Calculated properties

| Formula | Space group | System | Theory | Remark | Result |
|---|---|---|---|---|---|
| L12 VRh3 | - | - | optB86b-vdW | - | DOS within ~0.4 eV of E_F 0.775 states/eV per atom |
| Ti2PSe2 | R-3m, no. 166 | two-dimensional crystal, thickness of 2 layers | rVV10 | - | calculated electronic band gap 0.00 eV |
| CoIrF6 | R-3, no. 148 | - | SOGGA | - | DOS within ~0.4 eV of E_F 0.796 states/eV per atom; spin polarisation of the electronic states near the Fermi level -56.69 %; maximum atom-resolved spin moment 2.774 μB |
| Ba2Cu3O5 | Immm | - | HSE06 | doubtful: it includes the strain energy of another functional's geometry | formation energy -1.31 eV atom⁻¹ |
| ZrP2O6F2 | P-3m1, no. 164 | - | LDA | doubtful: it includes the strain energy of another functional's geometry | formation energy -3.04 eV atom⁻¹ |
| CaMg2Cu4(101) slab | I4/mcm, no. 140 | d_slab = 11.1 Å | r²SCAN | - | work function φ 3.65 eV |
| CoNi8 | I4/mmm, no. 139 | nickel-site aluminum (Al_{Ni}) (next to 1 Co and 11 Ni), site fraction 1/24 | PBEsol | - | lattice parameter a 7.364 Å; unit cell dimension c 3.469 Å; average distance from the dopant site to its 12 nearest neighbors 2.467 Å; ΔV_atom/V_atom 0.714 % |
| HfAuAg | I4mm, no. 107 | neutral carbon interstitial (C_{i}), 27-site supercell | r2SCAN+SOC | - | DOS within ~0.4 eV of E_F 0.408 states/eV per atom |